With DFT (r2SCAN), we obtain for S trapped at a vacancy of N in MoN in Pnma (S next to 6 Mo and 6 N) a Bader charge of S of -1.06 e and a Bader volume of S of 13.5 Å³.

Calculations on atomic N on the Si-terminated PtSi(011) surface (axes b < a < c, 1.3 N atoms/nm², most stable site) with rev-vdW-DF2 (remark: this method missed its lab check on pure metals; metastable, as a structure with a displaced host atom lies lower) yield an adsorption energy (N taken from gaseous NH3 minus 3/2 H2, negative if exothermic) of 2.14 eV.